| formula | space group | case | theory | remark | result |
|---|---|---|---|---|---|
| CuAu-type InMg | - | - | HISS | doubtful | average electron speed at the Fermi level 15.20 10⁵ m/s |
| TaCu2Al | Fm-3m, No. 225 | - | LDA | - | average electron speed at the Fermi level 3.640 10⁵ m/s |
| SrSn2Bi | P4/mmm, No. 123 | - | LAK | doubtful | average electron speed at the Fermi level 6.737 10⁵ m/s |
| TiZnIn2 | P4/mmm, No. 123 | - | r²SCAN+rVV10 | doubtful | average electron speed at the Fermi level 6.341 10⁵ m/s |
| W2IrRu | Cmmm, No. 65 | - | LDA | doubtful | average electron speed at the Fermi level 5.546 10⁵ m/s |
| HfTaAl2 | P4/mmm | - | optB88-vdW | doubtful | average electron speed at the Fermi level 5.137 10⁵ m/s |
| dhcp Cu | - | - | r²SCAN | doubtful | average electron speed at the Fermi level 10.18 10⁵ m/s |
| MgCuAl | I4mm, No. 107 | on the lattice of MgZnAl | SCAN | doubtful | average electron speed at the Fermi level 10.29 10⁵ m/s |
| ZrHfMo | P3m1, No. 156 | - | PBEsol | doubtful | average electron speed at the Fermi level 3.338 10⁵ m/s |
| W2CuGa | Pmmm, No. 47 | - | LDA | doubtful | average electron speed at the Fermi level 5.292 10⁵ m/s |
| CaLaYAg | P4mm, No. 99 | - | LDA | doubtful | average electron speed at the Fermi level 2.678 10⁵ m/s |
| ScZrRh2 | P4/mmm, No. 123 | - | r²SCAN+rVV10 | doubtful | average electron speed at the Fermi level 3.836 10⁵ m/s |
| L12 Ni3Pd | - | - | LAK | doubtful | average electron speed at the Fermi level 2.557 10⁵ m/s |
| ScO | P63/mmc, No. 194 | - | PBEsol | doubtful | average electron speed at the Fermi level 3.724 10⁵ m/s |
| PdAg3 | Pm-3m, No. 221 | - | PBEsol | - | average electron speed at the Fermi level 8.874 10⁵ m/s; ħω_p (directional average) 7.297 eV; mean ρ0 × λ over crystal directions 9.742 10⁻¹⁶ Ω m² |
| ZnPtPd2 | P4/mmm | - | HSE06 | doubtful | average electron speed at the Fermi level 4.720 10⁵ m/s |